Simulation summary

Crystal, Symmetry, Functional, Splitting of the top two valence bands [eV]
Sn2SiS4, "Cm, No. 8", r²SCAN+rVV10, 1.02
C2H7N7O, P21/c, r²SCAN+rVV10, 0.00
Ca2BiVO6, Cmc21, r2SCAN meta-GGA, 0.39
C9H15NO2, P1, r²SCAN+rVV10, 0.10
Na2CdZrS4, "P2/m, No. 10", r2SCAN meta-GGA, 0.54
ordered Cs1.5Rb0.5TlBr3, "C2/m, No. 12", r²SCAN+rVV10, 0.01
Ba2S3, "I4_1md, No. 109", r²SCAN+rVV10, 0.29
PtF4, "P2/c, No. 13", r²SCAN+rVV10, 0.00
Fr4NaCl5, "R-3m, No. 166", r²SCAN+rVV10, 0.00
RbTlCl2F2, "Cmcm, No. 63", r²SCAN+rVV10, 0.00
C6H16Cl2GeP2, "C2/c, No. 15", r²SCAN+rVV10, 0.00
GeF3, "R-3, No. 148", r2SCAN meta-GGA, 2.12
ordered K0.5Li0.5BiF4, "P-1, No. 2", r2SCAN meta-GGA, 0.09
NaClO4·H2O, "C2/c, No. 15", r2SCAN meta-GGA, 0.00
KAl9O14, "P2_1/c, No. 14", r2SCAN meta-GGA, 0.00
Cs2ZrAg2Po4, C222, r²SCAN+rVV10, 0.54